DFT results

[r2SCAN meta-GGA] InP (F-43m) with Ge on 3.7% of the In sites (7.3×10²⁰ cm⁻³), periodic array of neutral dopants, at the undoped r2SCAN+rVV10 lattice, no spin-orbit coupling (remark: not checked against measurements): calculated band gap Eg of the undoped host = 1.083 eV
[r2SCAN+rVV10//rev-vdW-DF2] F adatom on Ru(0001) precovered with 23.6 B atoms per nm², 1.02 nm² cell (remark: the same calculation in rev-vdW-DF2 missed its lab check on clean surfaces; the surface itself rearranges; the layer rearranges into a lower form than its reference; the search may have missed a lower arrangement of the layer): adsorption energy, with more negative values meaning stronger binding = -5.00 eV, change in adsorption energy relative to the clean surface (positive = weaker binding) = -0.78 eV
[a collision-limit estimate on PBE0-D3(BJ)] gas-phase reaction ZrI3 → ZrI2 + I (remark: not checked against measurements; a ground state's spin is unsure): upper bound on log10(k∞/s⁻¹) at 200 °C = -22.5, upper bound on log10(k∞/s⁻¹) at 300 °C = -15.6, upper bound on log10(k∞/s⁻¹) at 400 °C = -10.7
[r2SCAN meta-GGA] amorphous InGaZnO4, O atom (bonded to 1 In, 1 Ga and 1 Zn; 3.09 Å from the defect) at interstitial H (charge +1; as a hydroxyl; nearest metals Zn at 2.3 Å, In at 2.5 Å, In at 2.6 Å, Ga at 2.8 Å and Zn at 3.0 Å) (remark: such values missed their lab check; a learned potential made the glass): ¹⁷O quadrupole coupling C_Q (eQV_zz/h) = 5.30 MHz, quadrupolar asymmetry = 0.81
[DFT-LDA] a 4-layer stack of WS2 in AbA CaC AcA CbC stacking, sites lettered from the bottom, anions in capitals (remark: not checked against measurements): electrostatic potential offset of layer 2 relative to layer 1 (averaged over each layer's atoms, layers labelled from the bottom) = 90.1 mV, electrostatic potential offset of layer 3 relative to layer 2 (averaged over each layer's atoms, layers labelled from the bottom) = 0.0 mV, electrostatic potential offset of layer 4 relative to layer 3 (averaged over each layer's atoms, layers labelled from the bottom) = -90.1 mV
[r2SCAN meta-GGA] TaNiP (Pnma, #62), r2SCAN structure, axes b < a < c: product of bulk resistivity and electron mean free path for current along a, with constant mean free path = 42.1 ×10⁻¹⁶ Ω m², ρλ along the b axis at constant λ = 43.7 ×10⁻¹⁶ Ω m², (ρ₀λ)_c, constant mean free path = 41.7 ×10⁻¹⁶ Ω m², ρλ product (constant mean free path, from the direction-averaged conductivity) = 42.5 ×10⁻¹⁶ Ω m²
[rev-vdW-DF2] conversion of CH* + O* to OH* + C* on the Ir(111) slab (remark: this method missed its lab check): barrier height from the separately adsorbed reactants = 1.93 eV
[CCSD(T)//ωB97X-D3(BJ)] gaseous SiHFCl, name: chlorofluorosilyl radical: adiabatic IE = 8.01 eV, AEA = 2.06 eV
[r2SCAN (VASP)] GaP (F-43m, #216), Sb_Ga at the (111) intrinsic stacking fault, charge 0: relaxation volume at a bulk-like site far from the fault plane = 17.9 Å3
[r2SCAN+rVV10] Mo(100) slab, initially bare, with S surface coverage of 2.5 atoms per square nanometre, reaction H2S(g) → S(surface) + H2(g), 0.79 nm² cell (remark: this method missed its lab check; r2SCAN+rVV10's magnetism here may be an artefact): avg. reaction energy, zero to current coverage = -3.75 eV
[RPBE//r2SCAN+rVV10] I-covered NiAl(110) at a coverage of 1.1 I atoms/nm², starting from the clean surface, reaction 1/2 I2(g) → I(surface), 0.92 nm² cell (remark: r2SCAN+rVV10 missed its lab check): avg. reaction energy, zero to current coverage = -1.08 eV
[HSE06 (partly with r2SCAN force constants) + T-matrix and Boltzmann transport] BN (F-43m), F on N's site, charge +2, no free-carrier scattering, 1e20 defects/cm³ (remark: the same calculation in r2SCAN missed its lab check on dopants that give free carriers; the defect's scattering is probably a little low): lattice thermal conductivity κL at 200 K = 717 W/mK, lattice thermal conductivity κL at 400 K = 382 W/mK, lattice thermal conductivity κL at 600 K = 308 W/mK
[ωB97M-V//ωB97X-D3(BJ)] the gas-phase dissociative electron attachment e⁻ + XeF3 → XeF2⁻ + F (remark: not checked against measurements): thermodynamic threshold (T = 0 K) = -2.46 eV
[ωB97M-V//r2SCAN+rVV10] PH3/In0.5Ga0.5As(110), clean surface, coverage 0.69 per nm², intact (remark: the same calculation in r2SCAN+rVV10 missed its lab check; the alloy is an ordered stand-in): Ead (negative values indicate attraction to the surface) = -0.75 eV
[r2SCAN+rVV10] HfO2:Al (Pca2₁, 6.25% cation-site substitution, 1.56% of O sites vacant for charge balance), (001) film at +2% biaxial strain, one quasi-random Hf30Al2O63 cell, uniform polarization reversal with oxygen crossing the cation planes, through Pbcm (remark: this method missed its lab check; real films switch at far lower fields): intrinsic coercive field from max. dE/dP along the path, forward switching = 20.2 MV/cm, intrinsic coercive field from the maximum slope of the switching path, backward = 16.9 MV/cm
[ωB97X-D3(BJ)] the transition state of the gas-phase protolysis SiH(CH3)3 + HCl → SiHCl(CH3)2 + CH4, singlet path: r_Si–C (breaking bond) = 2.16 Å, breaking-bond Si-C MBO = 0.59, r_H–Cl (breaking bond) = 1.78 Å, breaking-bond H-Cl MBO = 0.33, distance between the Si and Cl atoms of the bond being made = 2.74 Å, Mayer bond order of the forming Si-Cl bond = 0.33
[rev-vdW-DF2] splitting of chemisorbed C2H2 into adsorbed CHC and a hydrogen adatom on Si-terminated WSi2(112) with the tetragonal structure (remark: not checked against measurements): energy change of the surface reaction, each species adsorbed on its own = -0.38 eV
[HSE06 (relaxed in HSE06)] interstitial O in a non-crystalline In-Ga-Zn mixed oxide (In:Ga:Zn = 3:1:1 by moles of metal), at a site where it rests at charge 0 as a peroxide ion, with O bonded to Zn at 1.96 Å, In at 2.22 Å, In at 2.26 Å, and O bonded to Ga at 2.03 Å, Zn at 2.05 Å, In at 2.59 Å (remark: a learned potential made the glass; not checked against measurements, and a related check on crystals missed; one site in one model; a lower form of another sort isn't counted): effective correlation energy U = -0.62 eV
[ωB97X-D3(BJ)] gaseous Hf(OMe)3(SMe)⁺, doublet, cation of: (methanethiolato)trimethoxohafnium: distance from central Hf to ligand O = 1.899 Å, internuclear separation R(Hf–S) = 2.639 Å, narrowest O–Hf–O angle = 115 °, maximum bond angle θ(O-Hf-O) = 117 °, min ∠O-Hf-S = 100 °, maximum O–Hf–S valence angle = 106 °
[HISS + one-dimensional multiphonon theory with HSE06 coupling] beta-Si3N4, pair made of antisite silicon on the nitrogen sublattice and the nitrogen vacancy, on the N site with 3 Si neighbours at a mean 1.73 Å and the N site with 3 Si neighbours at a mean 1.74 Å, net spin 0 μB at charge 0 and 1 μB at charge -1, in a metastable form at charge -1 (remark: one charge is never the lowest (negative U); depends on where the coupling is taken; such values missed their lab check badly, and real capture can be far faster): direct multiphonon electron capture cross-section at 300 K, charge state 0 = 2.9e-22 cm²
[transition-state theory on CCSD(T)//PBE0-D3(BJ)] gas-phase reaction Zr(tBu)(OMe)3 → ZrH(OMe)3 + Me2C=CH2 (remark: not checked against measurements): log10 of the high-pressure-limit rate constant in s⁻¹ at 200 °C = -2.8, log10 of the high-pressure-limit rate constant in s⁻¹ at 300 °C = 0.1, log10 of the high-pressure-limit rate constant in s⁻¹ at 400 °C = 2.1
[scalar-relativistic PBE0] tungsten–gold neutral-atom pair in isolation, lowest electronic state found, relative to the separate atoms (remark: not checked against measurements; lacks spin-orbit coupling, which matters here): interatomic potential at 1.8 Å = 6.378 eV, interatomic potential at 2 Å = 0.815 eV, interatomic potential at 2.2 Å = -1.452 eV, interatomic potential at 2.4 Å = -2.205 eV
[HSE06 ΔSCF on r2SCAN geometries] amorphous phase of In-Ga-Zn-O with 3:1:2 cation stoichiometry, Ga atom (neighbours O at 1.81, 1.84, 1.86 and 1.87 Å; nearest metal Zn at 3.00 Å; 3.27 Å from the defect) at interstitial H (charge +1; as a hydroxyl; nearest metals In at 2.5 Å, Zn at 2.5 Å, Zn at 2.5 Å, Ga at 2.7 Å and Ga at 3.0 Å) (remark: not checked against measurements; a learned potential made the glass; without the cell's charged background, about 0.2 eV higher per unit of positive charge): ΔBE(Ga 2p) relative to the Ga mean in the defect-free film = -0.30 eV
[r2SCAN meta-GGA] S substituting for Co at the coincidence interface of Si-terminated CoSi2(111) with Ta-terminated WC-type TaN(0001), one solute atom per 0.86 nm², matched at 7:12 surface cells, rotated by 10.9°, TaN strained by -2.2% and -2.2% (remark: not checked against measurements; an idealized interface, with no sites tried inside the TaN; the conductor would break within itself first): E_seg at the TaN fracture surface vs. a bulk CoSi2 substitutional site (negative = bound) = -4.36 eV
[r2SCAN+rVV10//rev-vdW-DF2] dissociation step *Al(CH3)BrCl → *AlBrCl + *CH3 on the (111) facet of Al3Sc terminated by both Al and Sc (remark: the same calculation in rev-vdW-DF2 missed its lab check): activation energy (Ea) relative to the adsorbed reactant state = 0.84 eV, saddle-point energy with respect to the gaseous reactant = -1.08 eV
[B3LYP-D4/C-PCM] aqueous oxidation of the Si-H bond of Si(OSiH3)(SiH3)(OH)-H (a cluster model of silicon with oxygen) by peracetic acid, 3 further explicit waters, etchant at 1 mol/L, multistep oxidation (remark: this method missed its lab check): free energy rise between the two structures that determine the ωB97M-V barrier (25 °C) = 82.1 kJ mol⁻¹
[LAK with a full core hole on r2SCAN geometries] amorphous InZnO_x (In/Zn = 1/1), O atom (neighbours In at 2.10 Å (which has 6 O), In at 2.18 Å (5 O), In at 2.20 Å (6 O), In at 2.22 Å (6 O)), defect-free, quenched sample 1, 1 eV broadening, energy scale calibrated to ZnO's measured peak (remark: such values missed their lab check; a learned potential made the glass): E_onset (O K-edge, σ = 0.25 Mb) = 531.43 eV, O K-edge XAS intensity-weighted average energy (IWAE, 528–548 eV) = 538.21 eV, E_peak (O K-edge XAS, peak 1 of 2) = 533.9 eV, O K-edge absorption peak energy (2nd of 2 peaks) = 538.6 eV
[PBE0-D3(BJ)//ωB97X-D3(BJ)] prereaction complex for the ligand exchange WF6(g) + AlH(CH3)2(g) → WHF5(g) + Al(CH3)2F(g), singlet (remark: not checked against measurements): enthalpy relative to the separated reactants at 298 K = -14.9 kJ mol⁻¹
[r2SCAN + T-matrix and Boltzmann transport] zinc-blende AlAs (F-43m), interstitial Si, charge +2, no free-carrier scattering, 1e20 defects/cm³ (remark: this method missed its lab check on dopants that give free carriers; the defect's scattering is probably a little low): mean phonon relaxation rate due to defect scattering at 0.5 THz = 0.052 ns⁻¹, mean phonon relaxation rate due to defect scattering at 1 THz = 1.9 ns⁻¹, mean phonon relaxation rate due to defect scattering at 1.5 THz = 160 ns⁻¹, mean phonon relaxation rate due to defect scattering at 2 THz = 89 ns⁻¹, mean phonon relaxation rate due to defect scattering at 3 THz = 89 ns⁻¹, mean phonon relaxation rate due to defect scattering at 4 THz = 93 ns⁻¹
[optB86b-vdW] a stack of MoS2, MoS2 and WS2 (bottom to top) in AbA BaB CbC stacking, sites lettered from the bottom, anions in capitals, strained to a common lattice (remark: not checked against measurements): lattice constant a = 3.164 Å, interlayer binding energy Eb per interface = 25.24 meV/Å², dipole potential step (upper vacuum relative to lower vacuum) = 93.2 mV, OOP 2D polarization (positive when pointing up) = 0.825 pC/m
[r2SCAN molecular dynamics] C (Fd-3m), recoiling C atom, bonded to 4 C, 184-atom cell at 0 K, kicked along [-1 0.19 0], 47° from pointing at a bonded neighbour, on a line that passes 0.7 Å from the C atom 3.5 Å ahead: greatest distance of the primary recoil atom from its original site for an initial kinetic energy of 35.7 eV = 3.14 Å
[ωB97X-D3(BJ)] gaseous IrF2(OH)⁻, doublet, anion of: difluoro(hydroxo)iridium: maximum Hirshfeld spin population ρs(F) = 0.07, Hirshfeld ρs(OH ligand) = -0.01